Simulation summary

r²SCAN run on monoclinic Al₆CoRh₂Ru₃ (No. 12), Ag incorporated on the Ru sublattice (site 1 of 2), on 1 of 6 sublattice sites finished: lattice constant a = 7.270 Å, unit-cell edge length b = 12.60 Å, c = 4.200 Å, avg. dopant–NN distance (8 neighbors) = 2.674 Å, relative change in mean atomic volume = 1.363 %
r²SCAN run on monoclinic Ga₄NP₂As (No. 6), S incorporated on the N sublattice, on 1 of 4 sublattice sites finished: substitution energy = -1.07 eV
HSE12s run on tetragonal GaNi₃Pt₄ (No. 139), (100) facet, 9.6 Å thick film finished: calculated Eg = 0.00 eV
r²SCAN run on HfZr3Co4Zn2 (C2) finished: N(E) within ~0.4 eV of EF = 0.834 states/eV per atom, energy of mixing ΔE_mix (reference states: Hf₂Co₂Zn and Zr₂Co₂Zn, both in space group Immm) = 1.249 meV per atom
r²SCAN run on tetragonal Pd₂Pt₅Nb (No. 139), neutral antisite Nb on the Pd sublattice, supercell of 32 atoms finished: mean outward relaxation of the nearest neighbours around the defect = -0.027 Å, greatest distance moved by any host atom = 0.048 Å
r²SCAN run on CuGa5O8 (F-43m), Cl substituting for O (next to 4 Ga), 1 in 16 finished: lattice constant a = 8.474 Å, avg. dopant–NN distance (4 neighbors) = 2.489 Å, relative change in mean atomic volume = 5.334 %
DFT-LDA run on monoclinic W₄Zn₃MgO₁₆ (No. 3), neutral antisite Zn on the W sublattice (site 1 of 3), vs. pure elements, 24 atoms/cell (remark: doubtful: it includes the strain energy of another functional's geometry) finished: formation energy = 11.22 eV
r²SCAN run on InGaZnO4 (R3m), (11-20) surface, 6.6 Å film finished: surface energy = 1.22 J/m^2
GGA-PBEsol run on Y5NiAu4 (P4/mmm) finished: calculated Eg = 0.00 eV
r²SCAN run on Tl3Cd2I7 (Pbam), (010) surface, 14.7 Å film finished: conduction band minimum below the vacuum level = 3.51 eV
HSE run on orthorhombic Sn₄MoRe₃W₄ (No. 38) finished: calculated Eg = 0.00 eV
r²SCAN run on tetragonal GaIn₄N₅ (No. 82), C incorporated on the N sublattice (next to 4 In), on 1 of 15 sublattice sites (remark: doubtful: the moment doesn't fit the electron count, so bands are partly filled on this k-mesh) finished: net spin magnetic moment per cell = 0.789 μ_B, largest single-site spin moment (m_max) = 0.269 μ_B
SevenNet-l3i5 (machine-learned potential) run on trigonal NiPt₃Co₂ (No. 147), neutral vacancy on the Pt sublattice, vs. pure elements, 36 atoms/cell finished: formation energy = 1.05 eV
GGA-PBEsol run on CrRh3 (I4/mmm), (100) surface, 5.6 Å film (remark: doubtful) finished: N(E) within ~0.2 eV of EF = 1.347 states/eV per atom, spin polarization P close to the Fermi level = 22.87 %
GGA-PBEsol run on rhombohedral GaZn₂Ag (No. 160), (11-20) facet, 8.7 Å thick film finished: surface energy = 0.86 J/m^2
GGA-PBEsol run on Hf4GaC3 (P63/mmc), Si substituting for C (site 2 of 2), 1 in 18 finished: substitution energy = 2.87 eV
MACE-MPA-0 (machine-learned potential) run on monoclinic SnGeTe₂ (No. 5), Sb incorporated on the Sn sublattice (site 2 of 3), on 1 of 9 sublattice sites finished: substitution energy = 0.51 eV
HSEsol run on cubic SiSn (No. 199) finished: N(E) within ~0.2 eV of EF = 0.285 states/eV per atom
HSE03 run on Ir3Pt (R-3m), (11-20) surface, 5.5 Å film finished: workfunction = 5.25 eV
r²SCAN run on TiGeO4 (I41md) finished: calculated max. energy gap near EF = 1.871 eV, calculated E_gap (HOMO-LUMO) = 1.871 eV
SG4 run on tetragonal Al₂Cu₄TiSc (No. 141), (110) facet, 10.7 Å thick film finished: N(E) within ~0.2 eV of EF = 0.549 states/eV per atom
GGA-PBEsol run on hexagonal Fe₃Zr₂Si (No. 194), (10-10) facet, 8.5 Å thick film finished: surface energy = 2.70 J/m^2
GGA-PBEsol run on matlockite-type BaFCl (P4/nmm), (100) surface, 10.9 Å film finished: calculated Eg = 4.99 eV
BEEF-vdW run on tetragonal Cu₂LiSbSe₄ (No. 121), Sn incorporated on the Sb sublattice, on 1 of 4 sublattice sites finished: calculated max. energy gap near EF = 0.328 eV, calculated E_gap (HOMO-LUMO) = 0.000 eV
DFT-LDA run on cubic IrMn₂Si (No. 216), As incorporated on the Si sublattice, on 1 of 8 sublattice sites finished: N(E) within ~0.4 eV of EF = 0.703 states/eV per atom, spin polarization P close to the Fermi level = 72.13 %, net spin magnetic moment per cell = 24.83 μ_B, largest single-site spin moment (m_max) = 2.967 μ_B
r²SCAN run on SrNiCu2 (R-3m), (11-20) surface, 8.2 Å film finished: mean NN distance = 2.493 Å, z_max − z_min of the slab's atomic positions = 6.420 Å, closest atom–atom distance = 2.333 Å
PBEsol+DMFT run on 6R-TaSe2 (R3m), Cr substituting for Ta (site 1 of 2), 1 in 8 finished: maximum PM-phase persistent d-shell moment = 3.026 μ_B, maximum instantaneous local moment of a d shell = 3.296 μ_B
HSE run on tetragonal CuNi₂ (No. 141), (001) facet, 15.7 Å thick film finished: net magnetization = 0.57 μB per atom
HSE run on trigonal MoTa₅N₆ (No. 157), neutral H interstitial, supercell of 36 atoms finished: N(E) within ~0.4 eV of EF = 0.265 states/eV per atom
GGA-PBEsol run on rhombohedral CoRuVSi₃ (No. 160), Pt incorporated on the Ru sublattice, on 1 of 4 sublattice sites finished: N(E) within ~0.4 eV of EF = 0.644 states/eV per atom
HSE run on Ti7As2S2 (Imm2), O substituting for S, 1 in 6 finished: substitution energy = 0.08 eV
r²SCAN+rVV10+SOC run on tetragonal MoHfN (No. 129) finished: N(E) within ~0.2 eV of EF = 0.363 states/eV per atom